[DD-PBE0 on HSE06 geometries] HfO2 (space group Pca21), Mg on Hf's site next to a vacancy of O, charge +1, spin 1/2, on the O site with 3 Hf at a mean 2.10 Å, about C1 symmetry, nucleus: O with 2 Hf at 2.14 to 2.24 Å and 1 Mg at 2.24 Å, with the most spin (remark: this charge is never the stable one; the electron may be partly the host's own): isotropic ¹⁷O hyperfine coupling a = -44.6 MHz, axial ¹⁷O hyperfine coupling b (A∥ = a + 2b) = -123 MHz, quadrupole coupling eQVzz/h of ¹⁷O = -13.9 MHz, net spin on the atom (in its Voronoi cell) = 0.815 electrons